* trigonal NiPdRb2H6 in #164: OFR2 (remark: doubtful: the gap is so narrow that the bands may be crossed or inverted) computed energy gap 0.03 eV